Simulation summary

tetragonal Rb₂CuF₅ (P4/mmm) by r2SCAN => density-of-states mass of conduction electrons 12 m_0, effective density of states for electrons at room temperature 9.8e+20 cm⁻³, ΔE to next CB (same spin) 0.74 eV, m*_DOS,h 31 m_0, valence-band effective DOS at room temperature 4.3e+21 cm⁻³, energy separation to the next valence band of the same spin 0.67 eV
trigonal SrMgCoF₆ (P3̄1c) by r2SCAN+U => density-of-states mass of conduction electrons 30 m_0, effective density of states for electrons at room temperature 4.2e+21 cm⁻³, ΔE to next CB (same spin) 0.00 eV, energy of the opposite-spin conduction band minimum above the CBM 0.77 eV, m*_DOS,h 28 m_0, valence-band effective DOS at room temperature 3.8e+21 cm⁻³